First-principles data

crystal & system & method & remark & result \\
\hline
single Al atom on freestanding 1H-phase WSe2 monolayer with both Se atoms removed from each of two neighbouring columns & - & r2SCAN+rVV10 & this method missed its lab check & binding energy (at its deepest site, against the free atom, positive if bound) 3.28 eV; energy relative to the free atom (at the transition state for passing through) -2.62 eV; energy relative to bulk Al (at its deepest site) 0.45 eV; energy relative to bulk Al (at the transition state for passing through) 1.12 eV; energy relative to an adatom on the pristine sheet (at its deepest site) -2.33 eV; energy relative to an adatom on the pristine sheet (at the transition state for passing through) -1.66 eV \\
bare TiN(100) & O atom (bonded to N, and to Ti of the surface) of intact adsorbed N2O, coverage 0.86 per nm² & PBEsol ΔSCF on r2SCAN+rVV10 geometries & not checked against measurements; at best metastable, as a reacted form is lower & core-level O 1s binding-energy shift (relative to O bonded to N in gaseous N2O, after adding the adsorbate-free surface's work function) -7.35 eV \\